Simulation summary

Y3AlO (Pm-3m) | PBEsol | energy of formation: -1.47 eV per atom